First-principles data

Crystal & System & Functional & Remark & E_a of the reverse step, with the products adsorbed apart as the reference [eV] \\
\hline
reaction MoF5* + BH2* → MoF4* + BH2F* on Mo(110) precovered with 23.2 B per nm² & surface cell area 1.12 nm² & RPBE//rev-vdW-DF2 & an adsorbed state may be short-lived; a ligand has nearly left the adsorbed molecule; a bond is so stretched that an adsorbate may be little more than its pieces; the barrier may be too low, as DFT didn't follow the whole path; only an estimate, as no saddle converged; further bonds break past the saddle & 2.27 \\